Calculated properties

Crystal, Space group, System, Theory, Adsorption energy of O by RPBE [eV], Adsorption energy of CO by RPBE [eV], Adsorption energy of O less that of CO by RPBE [eV]
PtS, P42/m, (121) surface, RPBE, 1.57, -1.50, 3.07